compound; symmetry; method; static εr
Sr(OH)F; #31; r2SCAN meta-GGA; 7
LiAuS; #67; r2SCAN meta-GGA; 9
Rb2NiF6; Fm-3m; r2SCAN meta-GGA; 5
LiCaSb; #62; r2SCAN meta-GGA; 17